Q: What does DFT-r2SCAN give for Cr3Co2N (chromium cobalt nitride) in P4132?
A: The field gradient Vzz (Cr) is 3.37 ×10²¹ V/m², the field gradient's asymmetry (Cr) is 0.50, the quadrupole coupling size (Cr) is 12.2 MHz, the highest NQR line (Cr) is 6.36 MHz, the field gradient Vzz (Co) is -2.41 ×10²¹ V/m² and the field gradient's asymmetry (Co) is 0.31.

Q: What does DFT-r2SCAN give for LiKCN2 in P2/c?
A: The electron density of states mass is 0.96 m_e, the effective density of conduction states at 300 K is 2.4e+19 per cm³, the distance to the next conduction band is 0.32 eV, the hole mass is 2.1 m_e, the hole density of states mass is 4.0 m_e and the effective density of valence states at 300 K is 2e+20 per cm³.

Q: What does DFT-r2SCAN give for Ca2Pt3CuAs4 (calcium platinum copper arsenide) in P-4m2?
A: The reflectance (450 nm) is 33 %, the reflectance (550 nm) is 40 %, the reflectance (633 nm) is 55 % and the reflectance (650 nm) is 58 %.

Q: What does DFT-r2SCAN give for Zr2TiSe4 (zirconium titanium selenide) in C2/m?
A: The electrons per atom (filled shells, Zr 4d) is 3.0, the electrons per atom (filled shells, Ti 3d) is 2.8, the band centre from the Fermi level (filled shells, Ti 3d) is -2.08 eV, the electrons per atom (filled shells, Se 4p) is 4.6 and the band centre from the Fermi level (filled shells, Se 4p) is -4.22 eV.

Task: estimate the r2SCAN+rVV10 result for La5Ga2Bi2 intermetallic in Cmce.
Answer: electrons per atom (filled shells, Ga 4p) 2.3, band centre from the Fermi level (filled shells, Ga 4p) -1.05 eV, electrons per atom (filled shells, Bi 6s) 1.6, band centre from the Fermi level (filled shells, Bi 6s) -10.73 eV, electrons per atom (filled shells, Bi 6p) 3.7 and band centre from the Fermi level (filled shells, Bi 6p) -2.29 eV

Task: estimate the r2SCAN+rVV10 result for C16H16Cl2N2O3 in P-1.
Answer: mean Bader basin volume (C) 9.8 Å³, mean Bader basin volume (H) 5.8 Å³, mean Bader basin volume (O) 15.5 Å³, mean Bader basin volume (N) 13.4 Å³ and mean Bader basin volume (Cl) 30.4 Å³

Q: What does DFT-r2SCAN give for Pd3ZnSb8 (palladium zinc antimonide) in R-3?
A: The bulk modulus is 83 GPa.

Task: estimate the DFT-r2SCAN result for Mg6Ga5Bi in Cmmm (remark: metallic, and in good metals electrons carry most of the heat).
Answer: bulk over shear modulus 3.37, longitudinal sound speed 3.81 km/s, transverse sound speed 1.76 km/s, mean sound speed 1.98 km/s, Debye temperature 217 K and minimum lattice thermal conductivity 0.55 W/(m K)

Q: What does r2SCAN+U give for Ba2PuO10P2 in C2/m?
A: The sizes of spin moments (with spin-orbit coupling, Pu) is 1.56 μB and the net spin moment (with spin-orbit coupling) is 1.92 μB per formula unit.

Q: What does DFT-r2SCAN give for CaPt2Si (calcium platinum silicide) in P6222?
A: The reflectance (450 nm) is 46 %, the reflectance (550 nm) is 41 %, the reflectance (633 nm) is 43 % and the reflectance (650 nm) is 46 %.

Task: estimate the r2SCAN+rVV10 result for PtSnS4 (platinum tin sulfide) in P2/m.
Answer: elastic constant (C11) 170 GPa, elastic constant (C12) 41.4 GPa, elastic constant (C13) 17.8 GPa, elastic constant (C22) 174 GPa, elastic constant (C23) 19.0 GPa and elastic constant (C33) 27.9 GPa

Q: What does r2SCAN+U give for TiSnNbO6 in P-31c?
A: The absorption of a small sphere in water (400 to 700 nm) is 4.8 μm²/μm³ and the absorption of a small sphere in water (700 to 1350 nm) is 20 μm²/μm³.